DFT results

HgPb2Se2Te [No. 71] | r2SCAN meta-GGA | length of lattice vector a: 4.410 Å | cell length b: 6.084 Å | cell length c: 13.04 Å | calculated density: 8.550 g/cm^3 | avg. NN distance rNN: 3.030 Å
ZnMg2O3 [No. 164], biaxial ε∥ = -2%, (0001) plane | rigid-ion Morse (force field) | lowest zone-center optical phonon frequency (negative if imaginary): 167.1 cm⁻¹
Sn3GeSSe7, two-dimensional crystal, biaxial strain ε∥ = -1% | DFT (PBEsol) (remark: doubtful) | EA: 5.39 eV
Bi2O2Se [No. 139], biaxial ε∥ = +1.6%, (001) plane | MACE-MPA-0 (machine-learned potential) | strain energy Es: 5.464 meV per atom | mean in-plane stress (negative in compression): 2.829 GPa
Pd3Co [No. 123], at 4 GPa | DFT-LDA | magnetic moment: 0.64 μB per atom; vs experiment: Pd3Co (phase not stated) at ambient pressure: saturation moment per atom = 0.85 μB (extrapolated to 0 K and infinite field, magnetic induction)
Ca6As2Cl3Br3 [P4mm] | DFT (PBEsol) | total energy with respect to the Pmmm-ordered phase: -2.555 meV per atom
Nb3TaO8 [No. 65] | DFT (PBEsol) | longest Nb bond length in the first coordination shell: 2.077 Å
Mo4Se7S, two-dimensional crystal | r2SCAN meta-GGA (remark: doubtful) | ionization potential (IP): 5.55 eV
Hf7CN6 [No. 166] | r2SCAN meta-GGA | length of lattice vector a: 3.203 Å | cell length c: 54.92 Å | calculated density: 13.73 g/cm^3 | avg. NN distance rNN: 2.256 Å | d_min(Hf–first shell): 2.252 Å | longest Hf bond length in the first coordination shell: 2.307 Å
GeS [No. 160], uniaxial strain ∥ [0001]: -1% | DFT (PBEsol) | length of lattice vector a: 3.769 Å | cell length c: 9.377 Å | calculated density: 4.522 g/cm^3 | avg. NN distance rNN: 2.565 Å | d_min(Ge–first shell): 2.565 Å | ⟨ε⊥⟩: 0.221 %; vs experiment: unstrained GeS (amorphous): density = 3.31 g/cm³ (red-brown form, specific gravity)
SnSi4C5 [No. 160] | revPBE | calculated Eg^dir: 2.692 eV
Al2NP [No. 160] | DFT (PBEsol) | volume: 14.9 Å³ per atom